Relaxed structures from a DFT study of interstitial Na at the perfect screw dislocation in SiC (F-43m)

They can include metastable forms and reference structures, such as a clean host or a free molecule. Learned potentials proposed many of the starting structures, and made any amorphous part.

The defect in the dipole's cell (C288NaSi288, charge -1), relaxed in r2SCAN:
577
Lattice="16.3671 -15.1168 1.5399 15.8743 15.1168 -1.5401 0 0 12.3218" pbc="T T T"
Si 23.151 7.876 -0.744
C 10.642 7.186 -0.566
C 21.358 7.279 -0.589
Si 10.644 5.303 -0.518
Si 12.425 7.829 -0.463
Si 19.55 10.426 -0.459
C 14.235 4.707 -0.383
C 19.579 4.76 -0.441
Si 16.009 5.357 -0.379
C 16.001 7.242 -0.411
Si 17.779 7.892 -0.441
C 12.421 9.713 -0.434
C 17.772 9.778 -0.399
Si 14.197 10.364 -0.366
Si 14.261 2.821 -0.275
C 14.175 12.249 -0.255
Si 15.939 12.908 -0.223
C 10.921 -0.392 0.049
Si 31.352 0.305 0.014
C 15.883 14.795 -0.028
Si 4.422 0.368 0.07
C 19.767 -2.812 0.308
Si 10.876 -2.28 0.298
C 4.372 2.249 0.301
Si 27.705 2.804 0.326
Si 21.534 -2.161 0.354
C 25.92 2.147 0.4
C 9.127 -2.987 0.527
Si 6.146 2.867 0.505
Si 9.093 -4.814 0.605
C 6.141 4.753 0.584
C 23.397 -5.353 0.668
Si 24.06 5.356 0.699
C 24.063 7.239 0.743
C 7.283 -5.359 0.844
Si 7.937 5.336 0.816
C 7.942 7.225 0.772
Si 25.193 -4.771 0.916
C 22.256 4.795 0.925
Si 9.741 7.819 0.933
C 25.164 -2.863 1.022
Si 22.247 2.942 1.005
Si 20.461 7.911 0.988
C 20.46 9.799 1.036
Si 5.42 -2.136 1.146
C 8.269 -0.46 1.123
C 9.803 2.145 1.074
C 11.552 4.682 1.066
Si 13.331 5.326 1.131
Si 18.682 5.385 1.108
C 13.324 7.211 1.093
C 18.68 7.27 1.082
Si 15.101 7.861 1.129
Si 11.524 10.337 1.094
C 3.65 -2.8 1.204
Si 26.981 -2.267 1.211
Na 24.689 -0.681 1.223
C 20.49 2.251 1.209
Si 11.574 2.795 1.176
C 16.908 4.736 1.17
C 15.093 9.745 1.165
Si 16.867 10.397 1.167
C 15.162 2.193 1.302
Si 16.926 2.851 1.277
C 16.84 12.282 1.282
C 26.893 -0.356 1.421
Si 20.466 0.361 1.437
C 18.739 -0.294 1.527
Si 9.946 0.267 1.463
Si 15.219 0.307 1.508
Si 28.684 0.285 1.538
C 13.47 -0.351 1.556
C 5.317 -0.256 1.579
Si 1.754 0.337 1.551
Si 13.516 -2.236 1.748
C 15.411 -12.922 1.751
Si 17.177 -12.268 1.775
C 17.079 -2.835 1.766
Si 18.841 -2.177 1.781
C 28.605 2.168 1.812
Si 3.473 2.874 1.844
C 17.153 -10.38 1.882
Si 13.579 -9.787 1.921
Si 18.928 -9.737 1.943
Si 15.345 -7.256 1.922
C 15.334 -5.37 1.885
Si 17.108 -4.721 1.882
C 11.753 -2.887 1.854
C 11.795 -10.427 1.986
C 13.566 -7.901 1.959
C 18.921 -7.85 1.969
C 20.695 -5.328 2.016
Si 11.763 -4.77 1.961
Si 8.179 -2.248 2.013
Si 9.983 -7.28 2.126
Si 20.703 -7.216 2.064
C 9.984 -5.403 2.125
Si 22.483 -4.722 2.147
C 22.485 -2.82 2.066
Si 6.996 0.444 2.108
C 7.052 2.308 2.099
Si 24.977 2.817 2.111
C 24.978 4.702 2.168
Si 23.153 7.885 2.337
Si 6.376 -4.693 2.446
C 8.858 4.696 2.43
C 26.11 -5.419 2.478
C 6.385 -2.792 2.541
C 23.162 2.342 2.517
Si 8.859 2.803 2.495
Si 21.357 5.404 2.507
C 10.64 7.199 2.517
C 21.361 7.283 2.496
Si 23.022 0.502 2.581
C 19.58 4.762 2.641
Si 10.647 5.311 2.563
Si 12.425 7.833 2.617
Si 17.778 7.889 2.639
C 12.417 9.719 2.647
Si 19.549 10.421 2.621
C 27.88 -2.891 2.742
Si 24.263 -2.425 2.7
Si 19.59 2.88 2.75
C 14.231 4.701 2.697
Si 16.007 5.354 2.701
C 16 7.239 2.668
C 17.771 9.774 2.68
Si 14.195 10.367 2.715
Si 2.729 -2.177 2.807
Si 29.649 -2.238 2.842
C 12.479 2.159 2.78
C 17.827 2.226 2.838
Si 14.253 2.814 2.807
C 14.17 12.253 2.826
Si 15.935 12.909 2.859
C 29.602 -0.351 3.033
C 21.392 -0.262 3.025
Si 12.532 0.278 3.045
Si 17.863 0.34 3.038
C 10.729 -0.375 3.134
C 2.631 -0.293 3.058
C 16.121 -0.322 3.075
Si 31.354 0.306 3.081
Si 4.364 0.359 3.143
C 15.871 14.796 3.057
Si 26.097 0.294 3.173
C 18.075 -12.891 3.294
Si 14.506 -12.297 3.326
C 14.417 -2.866 3.304
Si 16.178 -2.207 3.272
C 14.477 -10.409 3.437
Si 16.254 -9.761 3.432
Si 14.437 -4.75 3.417
C 19.758 -2.803 3.389
Si 10.833 -2.251 3.378
C 4.37 2.251 3.382
Si 27.705 2.804 3.418
C 19.826 -10.358 3.491
C 16.244 -7.873 3.464
Si 12.669 -7.281 3.517
Si 18.022 -7.228 3.492
C 12.665 -5.398 3.487
C 18.012 -5.339 3.45
Si 19.79 -4.697 3.512
Si 21.522 -2.146 3.456
C 24.375 -0.469 3.491
C 25.926 2.156 3.529
Si 10.894 -9.799 3.574
Si 21.606 -9.73 3.63
C 10.888 -7.92 3.621
C 21.606 -7.848 3.638
C 9.045 -2.817 3.603
Si 6.135 2.922 3.596
Si 9.063 -4.739 3.682
C 6.137 4.782 3.672
Si 23.4 -7.257 3.799
C 23.406 -5.371 3.752
Si 24.055 5.35 3.782
C 24.061 7.236 3.82
C 7.278 -5.342 3.926
Si 7.941 5.342 3.9
C 7.945 7.228 3.856
Si 25.228 -4.859 4.014
C 22.256 4.773 4.017
Si 9.743 7.815 4.034
C 25.266 -3.032 4.132
Si 22.256 2.897 4.105
C 11.546 4.671 4.147
Si 20.456 7.911 4.07
C 20.453 9.793 4.118
Si 5.423 -2.157 4.224
C 9.784 2.116 4.177
C 16.906 4.736 4.25
Si 13.328 5.321 4.211
Si 18.679 5.385 4.19
C 13.323 7.208 4.172
C 18.677 7.269 4.163
Si 15.102 7.859 4.208
C 15.095 9.744 4.243
Si 11.527 10.33 4.188
Si 16.869 10.398 4.246
C 3.651 -2.81 4.281
Si 27.014 -2.292 4.303
C 20.488 2.254 4.295
Si 11.564 2.779 4.264
C 15.161 2.193 4.38
Si 16.924 2.851 4.356
C 16.845 12.284 4.359
Si 20.514 0.373 4.534
C 13.467 -0.355 4.604
C 27.053 -0.403 4.553
C 5.259 -0.29 4.635
C 18.764 -0.287 4.612
Si 1.752 0.338 4.642
Si 15.215 0.306 4.57
Si 28.751 0.277 4.628
Si 6.978 0.417 4.623
Si 9.899 0.241 4.721
C 15.411 -12.922 4.829
Si 13.511 -2.239 4.816
Si 17.177 -12.269 4.854
C 11.749 -2.894 4.911
C 17.08 -2.832 4.851
Si 18.843 -2.171 4.866
C 28.619 2.162 4.893
Si 3.472 2.875 4.927
C 17.153 -10.381 4.962
Si 13.578 -9.787 5.004
Si 18.929 -9.737 5.023
C 13.567 -7.9 5.042
C 18.922 -7.85 5.049
Si 15.345 -7.255 5.005
C 15.335 -5.369 4.968
Si 11.76 -4.775 5.03
Si 17.109 -4.719 4.965
C 11.797 -10.427 5.071
Si 20.705 -7.217 5.144
C 20.698 -5.33 5.093
C 22.488 -2.824 5.109
Si 9.981 -7.284 5.188
C 9.98 -5.405 5.175
Si 22.486 -4.716 5.22
C 24.387 -0.473 5.156
C 7.042 2.24 5.156
Si 24.957 2.81 5.191
Si 8.172 -2.3 5.27
C 24.966 4.7 5.252
Si 23.15 7.876 5.418
Si 6.365 -4.706 5.535
Si 24.298 -2.305 5.521
C 8.85 4.688 5.509
C 26.116 -5.428 5.595
C 6.366 -2.82 5.644
C 8.262 -0.47 5.609
C 23.16 2.245 5.598
Si 8.839 2.796 5.574
Si 10.645 5.3 5.645
Si 21.353 5.407 5.579
C 10.646 7.18 5.599
C 21.356 7.282 5.574
C 19.577 4.763 5.722
C 16.001 7.242 5.749
Si 12.428 7.825 5.699
Si 17.779 7.892 5.72
C 12.427 9.708 5.728
Si 19.55 10.428 5.702
C 27.883 -2.904 5.844
Si 19.586 2.88 5.828
C 14.234 4.706 5.777
Si 16.009 5.357 5.782
C 17.772 9.779 5.762
Si 14.201 10.361 5.795
Si 2.736 -2.171 5.886
Si 29.647 -2.245 5.934
C 12.497 2.162 5.861
C 17.821 2.226 5.918
Si 14.26 2.821 5.886
C 14.183 12.245 5.904
Si 15.944 12.907 5.936
Si 26.03 0.242 6.036
C 29.6 -0.358 6.144
C 2.664 -0.286 6.142
C 21.375 -0.291 6.113
Si 12.614 0.278 6.122
Si 17.857 0.34 6.111
Si 23.095 0.42 6.135
C 15.89 14.794 6.13
C 10.92 -0.392 6.21
C 16.105 -0.32 6.153
Si 31.349 0.304 6.178
Si 4.423 0.368 6.23
C 18.073 -12.891 6.376
Si 14.51 -12.296 6.407
C 14.407 -2.862 6.384
Si 16.17 -2.206 6.351
C 14.48 -10.409 6.518
Si 16.255 -9.761 6.512
C 16.245 -7.874 6.544
C 18.014 -5.341 6.53
Si 14.432 -4.748 6.497
C 19.766 -2.811 6.468
Si 10.875 -2.28 6.459
Si 21.538 -2.159 6.527
C 4.373 2.25 6.461
Si 27.687 2.782 6.488
C 19.827 -10.356 6.573
Si 12.664 -7.279 6.598
Si 18.023 -7.228 6.572
C 12.656 -5.393 6.568
Si 19.793 -4.7 6.591
C 25.904 2.119 6.58
Si 10.885 -9.799 6.655
Si 21.606 -9.72 6.72
C 10.879 -7.909 6.702
C 21.608 -7.837 6.722
C 9.126 -2.988 6.688
Si 6.146 2.868 6.666
C 6.142 4.755 6.745
C 23.403 -5.346 6.829
Si 9.093 -4.815 6.766
Si 23.404 -7.241 6.88
Si 24.059 5.353 6.861
C 7.944 7.228 6.932
C 24.062 7.238 6.904
C 7.283 -5.359 7.005
Si 7.938 5.338 6.977
Si 25.194 -4.754 7.079
C 22.256 4.788 7.084
Si 9.741 7.823 7.091
Si 20.459 7.914 7.149
C 25.175 -2.827 7.161
C 9.803 2.144 7.235
Si 22.251 2.929 7.159
C 11.553 4.681 7.228
C 18.678 7.272 7.244
C 20.459 9.802 7.197
Si 5.42 -2.136 7.306
C 8.269 -0.46 7.284
Si 11.574 2.794 7.338
C 16.906 4.737 7.331
Si 13.331 5.325 7.293
Si 18.679 5.387 7.269
C 13.325 7.21 7.256
Si 15.102 7.86 7.29
C 15.095 9.744 7.327
Si 11.527 10.337 7.251
Si 16.868 10.397 7.329
C 3.65 -2.799 7.364
Si 26.968 -2.259 7.373
C 20.488 2.252 7.37
Si 16.923 2.852 7.438
C 16.841 12.282 7.443
C 15.16 2.194 7.463
C 26.861 -0.381 7.607
Si 9.945 0.266 7.624
Si 20.479 0.362 7.605
C 13.467 -0.352 7.716
C 5.318 -0.255 7.739
C 18.745 -0.292 7.69
Si 1.758 0.338 7.709
Si 15.216 0.308 7.668
Si 28.668 0.278 7.698
C 15.41 -12.924 7.913
Si 17.176 -12.268 7.936
C 17.079 -2.835 7.927
Si 13.515 -2.236 7.909
Si 18.842 -2.176 7.941
C 17.153 -10.38 8.043
C 15.333 -5.371 8.046
Si 17.108 -4.721 8.043
C 11.752 -2.888 8.015
C 28.601 2.161 7.973
Si 3.474 2.875 8.004
C 11.789 -10.44 8.148
Si 13.574 -9.794 8.082
Si 18.929 -9.735 8.104
C 13.564 -7.905 8.12
C 18.924 -7.847 8.129
Si 15.344 -7.258 8.083
Si 11.762 -4.771 8.122
Si 20.707 -7.209 8.225
C 20.705 -5.319 8.175
C 22.504 -2.795 8.207
Si 8.179 -2.247 8.174
Si 9.982 -7.282 8.287
C 9.983 -5.404 8.286
Si 22.497 -4.697 8.306
Si 6.997 0.445 8.269
C 7.052 2.309 8.259
Si 24.977 2.811 8.261
C 24.976 4.701 8.329
Si 23.153 7.886 8.496
C 26.112 -5.414 8.631
Si 6.375 -4.692 8.607
Si 23.114 0.446 8.635
C 8.858 4.697 8.59
C 6.385 -2.791 8.702
Si 24.304 -2.253 8.732
C 23.17 2.311 8.656
Si 8.859 2.804 8.656
Si 10.647 5.313 8.724
Si 21.356 5.404 8.661
C 10.639 7.202 8.676
C 21.36 7.283 8.654
C 19.578 4.764 8.801
C 16 7.24 8.83
Si 12.425 7.833 8.778
Si 17.777 7.89 8.801
C 12.417 9.719 8.807
C 17.771 9.775 8.843
Si 19.548 10.422 8.782
C 27.888 -2.896 8.893
C 12.479 2.159 8.941
Si 19.587 2.881 8.905
C 14.231 4.702 8.859
Si 16.007 5.355 8.863
Si 14.194 10.366 8.876
Si 2.73 -2.177 8.968
Si 29.654 -2.241 8.997
C 17.823 2.227 8.997
Si 14.252 2.814 8.968
C 14.17 12.252 8.987
Si 15.936 12.909 9.019
C 29.617 -0.354 9.179
C 2.633 -0.293 9.219
C 16.117 -0.322 9.234
C 21.433 -0.257 9.169
Si 12.531 0.278 9.206
Si 17.859 0.34 9.194
Si 31.363 0.306 9.234
C 15.874 14.796 9.216
C 10.729 -0.375 9.295
Si 26.076 0.267 9.251
Si 4.365 0.359 9.303
Si 16.177 -2.207 9.432
C 18.077 -12.891 9.454
Si 14.502 -12.301 9.486
C 14.417 -2.866 9.465
C 19.765 -2.801 9.546
Si 10.833 -2.251 9.539
C 4.371 2.251 9.542
C 14.475 -10.412 9.598
Si 16.253 -9.762 9.592
C 16.244 -7.874 9.625
C 12.664 -5.399 9.648
C 18.014 -5.338 9.61
Si 14.437 -4.751 9.578
Si 21.532 -2.139 9.596
C 24.396 -0.462 9.615
Si 27.701 2.8 9.575
C 19.827 -10.357 9.652
Si 10.892 -9.803 9.734
Si 12.668 -7.282 9.678
Si 18.023 -7.228 9.653
Si 19.794 -4.694 9.67
C 25.925 2.145 9.68
Si 21.607 -9.727 9.79
C 10.887 -7.921 9.782
C 21.607 -7.845 9.798
Si 9.063 -4.739 9.843
C 9.044 -2.817 9.764
Si 6.135 2.923 9.757
C 6.137 4.783 9.832
C 23.407 -5.364 9.908
Si 24.055 5.353 9.936
Si 23.401 -7.25 9.957
C 7.943 7.23 10.015
C 24.06 7.237 9.979
C 7.278 -5.341 10.086
Si 25.222 -4.83 10.148
Si 7.941 5.344 10.059
C 25.261 -2.997 10.213
Si 22.253 2.894 10.231
C 22.257 4.771 10.165
Si 9.74 7.823 10.188
Si 20.457 7.91 10.229
C 9.784 2.117 10.338
C 11.546 4.673 10.307
Si 18.679 5.385 10.349
C 13.322 7.209 10.334
C 18.677 7.268 10.324
C 20.453 9.793 10.279
Si 11.522 10.334 10.343
C 3.65 -2.81 10.443
Si 27.015 -2.29 10.442
Si 5.422 -2.157 10.385
C 20.487 2.252 10.446
Si 11.564 2.78 10.426
C 16.906 4.736 10.411
Si 13.328 5.322 10.373
Si 15.101 7.86 10.37
C 15.094 9.745 10.406
Si 16.868 10.398 10.408
C 15.16 2.193 10.541
Si 16.924 2.851 10.516
C 16.843 12.285 10.521
C 27.087 -0.395 10.636
Si 15.214 0.306 10.73
Si 20.512 0.369 10.66
C 13.467 -0.355 10.765
C 5.259 -0.29 10.796
C 18.761 -0.287 10.76
Si 1.753 0.337 10.802
Si 28.779 0.281 10.763
Si 6.978 0.417 10.784
Si 9.899 0.241 10.882
C 15.413 -12.923 10.988
Si 17.178 -12.269 11.014
C 17.082 -2.832 11.01
Si 13.511 -2.239 10.977
Si 18.845 -2.17 11.02
C 28.624 2.165 11.05
C 17.153 -10.381 11.123
C 15.335 -5.369 11.128
Si 17.109 -4.719 11.125
C 11.749 -2.894 11.072
Si 3.473 2.874 11.088
C 11.796 -10.429 11.232
Si 13.577 -9.788 11.164
Si 18.929 -9.737 11.184
C 13.567 -7.901 11.202
C 18.922 -7.851 11.209
Si 15.345 -7.255 11.165
Si 11.761 -4.775 11.19
Si 9.981 -7.283 11.348
Si 20.704 -7.219 11.304
C 9.98 -5.404 11.335
C 20.696 -5.331 11.254
C 22.478 -2.828 11.258
C 24.386 -0.45 11.279
C 7.042 2.24 11.317
Si 24.96 2.823 11.331
Si 22.483 -4.721 11.377
Si 8.172 -2.299 11.431
C 24.966 4.708 11.408
Si 24.28 -2.334 11.596
C 26.107 -5.415 11.741
Si 6.365 -4.706 11.696
C 23.15 2.286 11.742
Si 8.839 2.796 11.734
C 8.849 4.689 11.669
Si 21.355 5.404 11.735
C 6.366 -2.82 11.805
C 8.262 -0.47 11.77
C 27.876 -2.898 11.995
Si 2.734 -2.171 12.048
C 12.497 2.163 12.022
Si 19.588 2.878 11.983
Si 29.645 -2.241 12.091
Si 26.173 0.342 12.07
C 17.824 2.225 12.077
Si 23.013 0.488 12.189
C 29.603 -0.354 12.297
C 2.662 -0.287 12.304
C 16.106 -0.321 12.312
C 21.344 -0.293 12.252
Si 12.615 0.278 12.284
Si 17.858 0.34 12.265
C 18.074 -12.891 12.536
C 14.408 -2.861 12.545
Si 16.172 -2.206 12.511
Si 14.515 -12.293 12.566
C 14.481 -10.407 12.678
C 19.826 -10.357 12.734
Si 16.256 -9.76 12.673
C 16.245 -7.874 12.705
Si 18.023 -7.229 12.733
C 12.657 -5.392 12.729
C 18.013 -5.342 12.691
Si 14.433 -4.747 12.658
Si 10.887 -9.794 12.813
Si 12.665 -7.277 12.758
Si 19.791 -4.703 12.751
Si 21.606 -9.722 12.881
C 10.879 -7.906 12.862
C 21.606 -7.841 12.883
Si 23.401 -7.246 13.04
